First-principles data

With HSE06 ΔSCF, we obtain for an Al atom (bonded to 4 O at 1.80 to 2.18 Å and 1 S at 2.33 Å; bonded to the added S; 1.5 Å into the amorphous Al2O3 from the interface) at an O vacancy with added S (charge 0; 0.4 Å into the amorphous Al2O3 from the interface) in a stack of non-crystalline Al2O3 layer over a non-crystalline In3GaZn2O8 underlayer (remark: atoms' shifts narrowly missed their lab check; one small model of the interface; includes a wider rearrangement of the stack; the frozen core made Al's shifts 12% off in test molecules) an aluminum 2p binding energy minus its average over the interior of the amorphous Al2O3 lacking the defect of 0.43 eV.